PBEsol gives AuCsSe2 in P4/mbm a conduction-band effective mass of 0.52 m₀.
r2SCAN gives GeSeS in Pmmn (4 + 4 superlattice) a conduction-band effective mass of 0.21 m₀.
r2SCAN predicts that Mg2ZnCdSSe3 in Cm (1 + 1 superlattice) has a conduction-band effective mass of 0.17 m₀.
r2SCAN gives MgN3PZn in Cm ((1,1) superlattice) a conduction-band effective mass of 0.35 m₀.
r2SCAN+D4 gives Cs2AuCuTeSe in Cm (1 + 1 superlattice) a conduction-band effective mass of 0.35 m₀.
r2SCAN predicts that ordered InBr0.5Cl0.5 in Pmmn ((2,2) superlattice) (remark: doubtful) has a conduction-band effective mass of 0.27 m₀.
r2SCAN predicts that MgZnSbN3 in Cm (1 + 1 superlattice) has a conduction-band effective mass of 0.15 m₀.
OFR2 predicts that ScSbIn2O6 in R3 (1 + 1 superlattice) has a conduction-band effective mass of 4.18 m₀.
In experiments on GaP (F-43m), the electron mass is 0.25 m_e (n-type, cyclotron mass, B along [100], pulsed-field cyclotron resonance). HSE06 predicts that GaP in P42/mnm has a conduction-band effective mass of 0.27 m₀.
LAK gives Cs2SnGeI6 in R3m (2 + 2 superlattice) a conduction-band effective mass of 0.07 m₀.
mBJ predicts that BCNa in P6_3/mmc (remark: doubtful) has a conduction-band effective mass of 0.53 m₀.
mBJ predicts that MgO3Si post-perovskite in Cmcm has a conduction-band effective mass of 0.42 m₀.
MS-PBEl predicts that CaMo2O8Sr in I-4 ((1,1) superlattice) has a conduction-band effective mass of 2.79 m₀.
r2SCAN gives Mg2SeS in Pca21 (2 + 2 superlattice) a conduction-band effective mass of 0.24 m₀.
mBJ gives AgCuGa2Se2Te2 in C2 a conduction-band effective mass of 0.14 m₀.
r2SCAN predicts that CsP2RbZn2 in P-3m1 has a conduction-band effective mass of 0.40 m₀.